Simulation summary

With GFN1-xTB (tight binding), we obtain for AlGaP2 (P-4m2) (4 + 4 superlattice) a volume per atom of 22.0 Å^3/atom.
With DFT-r2SCAN, we obtain for CsSnBr2Cl (P4/mmm) a volume per atom of 38.1 Å^3/atom.
With PET-MAD-S 1.6+D3(BJ) (machine-learned potential), we obtain for monoclinic CsK3Hg4Sb4 (P2/m, No. 10) a volume per atom of 34.7 Å^3/atom.
With AM05, we obtain for Pd3CoSeSTe2 (P3m1) (1 + 1 superlattice) a volume per atom of 18.0 Å^3/atom.